First-principles data

- cesium tungsten fluoride CsWF7 [#205]: r2SCAN nearest neighbours (W–F) 1.88 Å, nearest neighbours (Cs–F) 3.07 Å